Compound & Symmetry & Case & Method & Remark & Result \\
\hline
NaCuMoN$_{2}$ & P$\bar{4}$m2 & - & PBE+D2 & - & DOS within ~0.4 eV of E$_{F}$ 0.523 states/eV per atom \\
BaRh2 & Fd-3m & La substituting for Ba, 1 in 8 & DFT (PBEsol) & - & DOS within ~0.4 eV of E$_{F}$ 1.163 states/eV per atom \\
LaThRu$_{6}$B$_{4}$ & P6/mmm & - & r2SCAN meta-GGA & - & DOS within ~0.4 eV of E$_{F}$ 0.643 states/eV per atom; Voigt–Reuss–Hill shear modulus 103.7 GPa; E$_{VRH}$ 270.6 GPa; elastic stiffness coefficient c$_{11}$ 393.0 GPa; elastic stiffness coefficient c$_{12}$ 177.4 GPa; elastic stiffness coefficient c$_{13}$ 143.0 GPa \\
tetragonal WSi$_{2}$ & I4/mmm & Ta substitutional on W (TaW), -3.6% biaxial strain in the (001) plane, 1/9 doping & r2SCAN meta-GGA & - & DOS within ~0.4 eV of E$_{F}$ 0.157 states/eV per atom \\
Ta$_{2}$WMo$_{3}$C$_{3}$N$_{3}$ & P31m & - & rev-vdW-DF2 & - & DOS within ~0.4 eV of E$_{F}$ 0.282 states/eV per atom \\
CuTe & - & P substitutional on Te (PTe) in a sheet, 6.25% P doping & DFT (PBE) & - & DOS within ~0.4 eV of E$_{F}$ 0.388 states/eV per atom \\
rocksalt VC & Fm$\bar{3}$m & neutral N at an interstitial site ($\mathrm{N_{i}}$), 32-site supercell & rev-vdW-DF2 & - & DOS within ~0.4 eV of E$_{F}$ 0.482 states/eV per atom \\
hcp Zn & - & (10$\bar{1}$1) surface plane, t$_{film}$ = 8.3 Å & DFT-LDA & - & DOS within ~0.4 eV of E$_{F}$ 0.279 states/eV per atom \\
IrWO$_{5}$ & Amm2 & - & DFT (PBE) & - & DOS within ~0.4 eV of E$_{F}$ 0.270 states/eV per atom \\
ZrWN2 & P-6 & - & DFT (PBE) & - & DOS within ~0.4 eV of E$_{F}$ 0.141 states/eV per atom \\
Ti$_{2}$NbRu$_{4}$Al & R$\bar{3}$m & Pb substitutional on Al (PbAl), 1 out of 4 & DFT (PBE) & - & DOS within ~0.4 eV of E$_{F}$ 0.272 states/eV per atom \\
Ta$_{5}$AuS & F$\bar{4}$3m & Te substitutional on S (TeS), 1 out of 4 & rev-vdW-DF2 & - & DOS within ~0.4 eV of E$_{F}$ 0.578 states/eV per atom \\
HfTi3N4 & C2/m & - & r2SCAN meta-GGA & - & DOS within ~0.4 eV of E$_{F}$ 0.396 states/eV per atom \\
PtPBr & P3m1 & neutral Br on the Pt site (BrPt), 27-site supercell & r2SCAN meta-GGA & doubtful: the average over energy may be far from the value at the Fermi level itself, and can even change the other way & DOS within ~0.4 eV of E$_{F}$ 0.136 states/eV per atom \\
CuBiO$_{3}$ & R$\bar{3}$c & - & r2SCAN meta-GGA & - & DOS within ~0.4 eV of E$_{F}$ 0.542 states/eV per atom \\
fcc Ca & Fm-3m & - & PBE+D3(BJ) & - & DOS within ~0.4 eV of E$_{F}$ 1.173 states/eV per atom \\